Calculated properties

formula	space group	case	functional	remark	result
a-SiO₂ with 4.1 F atoms/nm²	-	etch step (*O)2SiF2 + CF2(g) → (*O)SiF2-CF2-*O (CF2 inserting into the Si-O back bond; once the site has reacted with 1 HF), at a site with one Si that starts bonded to F at 1.56, F at 1.57, O at 1.60 and O at 1.60 Å, whose 1.60 Å bond breaks, 1.45 nm² cell	rev-vdW-DF2//r²SCAN+rVV10	not checked against measurements; one patch of a glass that a learned potential made; one site of one small amorphous model; the surface is metastable, as it has a lower form	adsorption energy before reaction (negative if bound) -0.21 eV; reaction energy (from the separated reactants to the product) -0.81 eV
amorphous indium gallium oxide with an atomic In:Ga ratio of 3:1	-	O atom (bonded to 2 In and 2 Ga; 3.80 Å from the defect) at interstitial H (charge +1; as a hydroxyl; nearest metals In at 2.5 Å, In at 2.7 Å, In at 2.9 Å, In at 3.2 Å and In at 3.3 Å)	r2SCAN	such values missed their lab check; a learned potential made the glass	quadrupole coupling C_Q of ¹⁷O 3.32 MHz; field-gradient asymmetry η 0.35
interstitial oxygen near the interface between amorphous ZrO₂ and the underlying amorphous Al₂O₃	-	1.5 Å into the amorphous Al2O3 from interface 1, bonded to 1 Al + 3 Zr at charge +2, bonded to 3 Al + 1 Zr at charge -2	HISS	one site in one model; a metastable level in HSE06; not converged with the cell's size; the same calculation in HSE06 missed its lab check	transition level above valence band of amorphous ZrO2 (0/-1) 3.10 eV
reaction of SiH₂FN(CH₃)₂ with HF to form SiHF₂N(CH₃)₂ and H₂ in the gas phase	-	-	transition-state theory with Eckart tunneling on PBE0-D3(BJ)//ωB97X-D3(BJ)	the same calculation in ωB97M-V missed its lab check on rates	log10 of the rate constant in cm³ molecule⁻¹ s⁻¹ (100 °C, high-pressure limit) -26.5; log10 of the rate constant in cm³ molecule⁻¹ s⁻¹ (200 °C, high-pressure limit) -23.8; log10 of the rate constant in cm³ molecule⁻¹ s⁻¹ (300 °C, high-pressure limit) -21.9; log10 of the rate constant in cm³ molecule⁻¹ s⁻¹ (400 °C, high-pressure limit) -20.6
α-Al₂O₃(0001), hydroxylated with 5.1 nm⁻² terminal OH and 5.1 nm⁻² bridging OH	-	reaction O-H* + SiH3(NiPr2) → O-SiH3* + HNiPr2 (first ligand exchange), 1.37 nm² cell	RPBE//r²SCAN+rVV10	not checked against measurements	adsorption energy before reaction (negative if bound) 0.36 eV; reaction energy (from the separated reactants to the separated products) -0.76 eV; reaction energy (from the separated reactants to the adsorbed products, before desorption) -0.14 eV; desorption energy of the gaseous product -0.62 eV
solid Fe(C5H4F)2 (C5H4F has SMILES Fc1cc[cH-]c1)	-	molecular crystal, space group P21/c, 4 formula units per primitive cell	rev-vdW-DF2	-	density 1.888 g/cm³; lattice constant along the unique axis 10.643 Å; lowest optical phonon wavenumber at Γ 37 cm-1
rutile SnO2	P42/mnm	Mg on Sn's site, net spin 2 μB at charge 0 and 1 μB at charge -1	DD-r²SCAN	-	mass-weighted displacement ΔQ between the charge states (0/-1) 3.15 amu^½ Å; largest displacement of an atom between the charge states (0/-1) 0.18 Å
gaseous Ni(CO)2(CNMe)	-	name: dicarbonyl(methyl isocyanide)nickel	G0W0@ωB97X-D3(BJ)//ωB97X-D3(BJ)	not checked against measurements	binding energy of occupied level 7 (counted from the highest, with levels of like energy grouped) 13.6 eV; binding energy of occupied level 8 (counted from the highest, with levels of like energy grouped) 14.1 eV; binding energy of occupied level 9 (counted from the highest, with levels of like energy grouped) 15.3 eV; binding energy of occupied level 10 (counted from the highest, with levels of like energy grouped) 15.4 eV; binding energy of occupied level 11 (counted from the highest, with levels of like energy grouped) 16.8 eV; binding energy of occupied level 12 (counted from the highest, with levels of like energy grouped) 18.3 eV
[MoO₃(C₇H₄O₃)(H₂O)]2− in water	-	distorted octahedral, singlet, ligand bound by 1 carboxyl O and 1 phenolic O; ligand, in any protonation state: salicylate	ωB97M-V/SMD//B3LYP-D4 with no outer waters	-	intrinsic atomic orbital charge on Mo 1.79 e; intrinsic atomic orbital charge on the salicylate ligand -1.44 e; mean intrinsic atomic orbital charge per oxo ligand -0.81 e; intrinsic atomic orbital charge on the water ligand 0.08 e; intrinsic atomic orbital charge on the most positive H 0.419 e
Si₂H₆* → SiH₃SiH₂* + H* on Ru(0001) precovered with 5.9 Cl/nm²	-	1.02 nm² cell	rev-vdW-DF2	this method missed its lab check on clean surfaces' barriers	energy of the transition state relative to the gas-phase reactant -2.73 eV
amorphous mixed oxide of indium, gallium and zinc in the atomic proportions 2:3:1	-	O atom (of a hydroxyl; neighbours Ga at 1.96 Å (which has 5 O), Ga at 2.09 Å (5 O), In at 2.19 Å (6 O); H at 0.989 Å; 0.99 Å from the defect) at interstitial H (charge +1; as a hydroxyl; nearest metals Ga at 2.6 Å, Ga at 2.6 Å, In at 2.7 Å, Zn at 2.8 Å and Ga at 2.8 Å), 1 eV broadening, energy scale calibrated to ZnO's measured peak	r²SCAN with half a core hole	such values missed their lab check; a learned potential made the glass; includes a lasting rearrangement of the glass	onset of the O K-edge absorption (where the cross-section reaches 0.25 Mb) 534.01 eV; centroid of the O K-edge absorption (over 528 to 548 eV) 540.87 eV; peak energy of the O K-edge absorption (1st of 2 peaks) 535.6 eV; peak energy of the O K-edge absorption (2nd of 2 peaks) 542.3 eV
monoclinic ZrO2	P21/c	Tc on Zr's site, net spin 2 μB at charge -3 and 1 μB at charge -4, in a metastable form at charge -4	HSE06	one charge is never the lowest (negative U); the spin is unsure; one charge would lose its carrier to a band	mass-weighted displacement ΔQ between the charge states (-3/-4) 3.86 amu^½ Å; largest displacement of an atom between the charge states (-3/-4) 0.27 Å
amorphous mixed oxide of indium, gallium and zinc in the atomic proportions 4:1:1	-	Ga atom (bonded to 5 O; 3.98 Å from the defect) at an O vacancy (charge 0; the missing O was bonded to 2 In and 1 Ga; nearest metals Ga at 1.6 Å, In at 1.8 Å, In at 2.5 Å, In at 3.3 Å and In at 3.5 Å)	r2SCAN	not checked against measurements; a learned potential made the glass; with the core hole its sign may differ	initial-state Ga 1s binding-energy shift (relative to its element's mean in the defect-free film) 0.20 eV; initial-state Ga 1s binding-energy shift (relative to the same atom without the defect) 0.05 eV
Ni	Fm-3m	S migration by the interstitial mechanism, ferromagnetic, under 1 bar each of H2S and H2, as if the solution stayed dilute and no compound formed	PBEsol + harmonic transition-state theory on rescaled RPBE geometries and vibrations	not checked against measurements	log10 of the permeability in atoms/(m s) (100 °C) -21.1; log10 of the permeability in atoms/(m s) (400 °C) -2.5; log10 of the permeability in atoms/(m s) (800 °C) 6.3
gaseous MgCp(SMe)	-	name: (cyclopentadienyl)(methanethiolato)magnesium	CCSD(T)//ωB97X-D3(BJ)	not checked against measurements	vertical ionization energy 8.34 eV; adiabatic ionization energy 8.13 eV; adiabatic electron affinity 0.30 eV; anion vertical detachment energy 1.04 eV
[TiF(OH)(H₂O)₄]⁺(aq)	-	octahedral, doublet	B3LYP-D4/C-PCM with no outer waters	-	O-H bond length of the most positive H 0.971 Å; zero-point energy 291.9 kJ/mol; coordination number of Ti 6